Calculated properties

compound; symmetry; functional; result
intermetallic Al₂Cu; Immm, #71; DFT (LDA); "density of states within about 0.2 eV of the Fermi energy 0.329 states/eV per atom; mean Fermi speed 11.05 10⁵ m/s"
Hf₂N₂S; P3̄m1, #164; PET-OMAD-S (machine-learned potential); volume 14 A^3/atom